formula  case  method  remark  result
F⁻-induced Si–N bond scission in the SiCN model cluster Si(OH)3-NHCH3 in water  3 additional explicit water molecules, 1 M etchant, associative pathway, not the lowest path found  LC-ωPBE-D3(BJ)/SMD//B3LYP-D4  this method missed its lab check; ωB97M-V's Si-N barriers are far below those from measured etch rates  Gibbs energy barrier at 25 °C (largest rise from the reactants or any minimum reached first) 59.6 kJ/mol
the aqueous cleavage of the Si-N bond of Si(OH)3-NHCH3 (a cluster model of SiCN) by water  3 further explicit waters, in pure water, an alternative to the lowest path found, associative path  ωB97M-V/C-PCM//B3LYP-D4  this method missed its lab check; ωB97M-V's Si-N barriers are far below those from measured etch rates  Gibbs energy barrier at 25 °C (largest rise from the reactants or any minimum reached first) 50.2 kJ/mol
OH⁻-induced Si–O scission of Si(NH2)(OH)2-OSiH3 (SiON cluster model) in water  3 additional explicit H₂O, etchant at 1 mol L⁻¹, associative reaction path  LC-ωPBE-D3(BJ)/SMD//B3LYP-D4  this method missed its lab check  Gibbs energy barrier at 25 °C (largest rise from the reactants or any minimum reached first) 44.5 kJ/mol; log10 of the Eyring rate per bond in s⁻¹ (25 °C, 1 mol/L of etchant) 5.0
the aqueous oxidation of the Si-Ge bond of SiH2(OH)-Ge(GeH3)3 (a cluster model of SiGe) by H2O2  3 further explicit waters, etchant at 1 mol/L, multistep oxidation  r²SCAN-D4/SMD//B3LYP-D4  this method missed its lab check; ωB97M-V's barriers for Ge and SiGe are far above those from measured etch rates  Gibbs energy barrier at 25 °C (largest rise from the reactants or any minimum reached first) 63.7 kJ/mol; log10 of the Eyring rate per bond in s⁻¹ (25 °C, 1 mol/L of etchant) 1.6